Calculated properties

Crystal	Case	Functional	Effective coordination number (ECN) of Zr	Mean bond length at Zr sites [Å]	Effective coordination number (ECN) of O	Mean bond length at O sites [Å]	Effective coordination number (ECN) of N	Mean bond length at N sites [Å]
polar orthorhombic (Pca21) ZrO2 with N on 1.56% of the anion sites and H on 1.56% of the anion sites	stress-free, Zr32O62NH cell	r²SCAN+rVV10	6.8	2.147	3.4	2.145	3.9	2.140